r2SCAN meta-GGA predicts that TiVS3 [P21/m] has an incompressibility of 68 GPa.

r2SCAN meta-GGA gives B3FeMo3 [No. 63] an incompressibility of 300 GPa.